alpha-Zn2V2O7 (space group C2/c), +3% biaxial strain in the (001) plane, other dimensions held | HSE06 | theoretical electronic band gap: 4.16 eV
rock-salt ScSe (space group Fm-3m) | LDA+SOC | density of electronic states g(E) within roughly 0.2 eV on either side of the Fermi level: 0.639 states/eV per atom | Fermi velocity averaged over the Fermi surface: 6.290 10⁵ m/s
Hg4TeSe3 (space group Pm) | r²SCAN+D3(BJ) (remark: doubtful) | orientationally averaged effective hole mass (harmonic average): 0.147 m_0
TiPtSi (space group P63mc) | HSE06 | atomic volume: 15.2 Å³/atom
Rh2ZnAl (space group Fm-3m), +2% uniaxial strain along [001] | r2SCAN | lowest optical-branch frequency at the BZ center (negative for an imaginary mode): 189.9 cm-1
Sc$_3$Se$_2$Te$_2$ (space group C2/m, monoclinic) | r²SCAN+D3(BJ) | ΔE$_f$: -1.72 eV per atom
CaPdO$_3$ (space group P6$_3$22, hexagonal) | HSE06 (remark: doubtful) | orientationally averaged effective hole mass (harmonic average): 3.279 m_0
La$_4$PAsSb$_2$ (space group P2/m, monoclinic) | HSE06 | density of electronic states g(E) within roughly 0.2 eV on either side of the Fermi level: 0.058 states/eV per atom
Ti$_3$WIn$_2$ (space group P4/mmm, tetragonal) | PET-MAD-S 1.6 (machine-learned potential) | lowest optical-branch frequency at the BZ center (negative for an imaginary mode): 79.73 cm-1
NaCuC$_2$ (space group P4/mmm, tetragonal), biaxially strained by +1% in the (110) plane | vdW-DF-cx | atomic volume: 17.5 Å³/atom
magnesium peroxide (space group Pa$\bar{3}$, cubic), [001] axis strained uniaxially by +3% | MACE-MPA-0 (machine-learned potential) | E(ε) − E(0): 4.003 meV per atom | uniaxial stress (tension positive): 4.349 GPa
BaLa$_3$Pd (space group Pm$\bar{3}$m, cubic) | LAK (remark: doubtful: it includes the strain energy of another functional's geometry) | ΔE$_f$: -0.16 eV per atom
InGa$_3$PAs$_3$ (space group R3m, rhombohedral), [1$\bar{1}$00] axis strained uniaxially by +2% | CHGNet 0.3.0 (machine-learned potential) | E(ε) − E(0): 0.875 meV per atom | uniaxial stress (tension positive): 0.511 GPa
Y$_4$InGaN$_6$ (space group P2/m, monoclinic) | r2SCAN | ΔE$_f$: -1.27 eV per atom
Cs3AgAuI (space group I4/mmm) | PBEsol | longitudinal sound speed in the polycrystalline material: 1.947 km/s | speed of sound (shear waves, polycrystal): 1.121 km/s | Debye characteristic temperature from elastic data: 107.7 K
BaLa2Zn2 (space group Cmmm) | HSE12s | density of electronic states g(E) within roughly 0.2 eV on either side of the Fermi level: 1.254 states/eV per atom | G$_{VRH}$: 11.28 GPa | Young's modulus E in the Hill approximation: 28.03 GPa | VRH Poisson's ratio: 0.242 | longitudinal sound speed in the polycrystalline material: 2.521 km/s | speed of sound (shear waves, polycrystal): 1.470 km/s